DFT results

compound & symmetry & case & method & workfunction [eV] & measured \\
\hline
Rh-Co compound RhCo & R3̄m & (101̄1) surface plane, 6.7 Å thick layer & DFT (PBE) & 4.50 & - \\
MoReS4 & Pmma & sheet, 1 layer & rev-vdW-DF2 & 4.47 & - \\
niobium tungsten sulfide NbWS₄ & Cm & nanosheet, 1 ML & PBE+D3(BJ) & 5.84 & - \\
TiTaRu2 & P4/mmm & (110) surface, 8.7 Å film & DFT (PBEsol) & 4.66 & - \\
AgCu2Sn & Cmcm & (001) surface, 6.6 Å film & DFT (PBEsol) & 4.61 & - \\
WC-type TaC & - & (112̄0) surface plane, 9.2 Å thick layer & DFT (PBE) & 4.12 & TaC (Fm-3m): work function 3.93 eV (298 K) \\
NiSi & - & (001) film, about 8 Å thick & DFT (PBE) & 4.41 & - \\
orthorhombic Co₂Si & - & (100) surface plane, 9.6 Å thick layer & DFT (PBEsol) & 4.47 & - \\